* Ru (space group P63/mmc), interstitial C at the I2 stacking fault on (0001): r2SCAN (remark: not checked against measurements) E_seg at the most favorable fault site, negative for attraction to the fault -1.716 eV
* SiC (space group F-43m), interstitial He at the extrinsic stacking fault on (111), charge 0: PBEsol on r2SCAN geometries (remark: not checked against measurements) ΔE_seg (most stable site in or adjacent to the fault, < 0 if bound) -0.532 eV
* substitutional S at the Co site 0.9 Å below the Co/Si-terminated CoSi(100) surface, S relaxes off the site: r2SCAN+rVV10 on rescaled rev-vdW-DF2 geometries (remark: the same calculation in rev-vdW-DF2 missed its lab check on pure metals; the slab may have a lower magnetic state; metastable, as the impurity lies lower away from the site) impurity segregation energy, E(this site) − E(same site type 4.3 Å deep) -4.76 eV
* Cu (space group Fm-3m, cubic), Ag_Cu at the ISF on the (111) plane: RPBE on r2SCAN geometries (remark: not checked against measurements) segregation energy at the site closest to the fault plane (negative = bound) -0.013 eV